Computed values

- MoSi2-type Au2Al in I4/mmm: r2SCAN+rVV10 DOS near E$_F$ (about ±0.2 eV) 0.222 states/eV per atom, average v$_F$ 12.29 10⁵ m/s
- HfZr$_2$N in Immm, orthorhombic: optB88-vdW DOS near E$_F$ (about ±0.2 eV) 0.582 states/eV per atom, average v$_F$ 3.678 10⁵ m/s
- AgYOSe in P4/nmm, tetragonal: DFT (PBEsol) conduction-band effective mass 0.20 m₀
- Na₂CaPbCl₆ in R3, no. 146: DFT (PBEsol) (remark: doubtful) hole conductivity effective mass (directional harmonic mean) 6.269 m₀